{"formula": "alpha-SnO", "sg": "P4/nmm", "case": "Ga on Sn's site, in the growth that favours it most, with chemical potentials relative to the elements of -0.97 eV for Ga and 0 eV for Sn", "xc": "r²SCAN+rVV10 with HSE06 band edges + a hydrogenic model with r²SCAN's band mass", "remark": "an unsure finite-size correction; not checked against measurements", "formation energy at the VBM for charge state 0 [eV]": 1.51}